Computed values

| Formula | Functional | Work of separation [J/m²] | Shortest distance across [Å] | Interface dipole [eV] |
|---|---|---|---|---|
| ZnO (10-10) [P6₃mc]/4H SiC (11-20) | r2SCAN+rVV10 | 2.80 | 1.70 | -1.37 |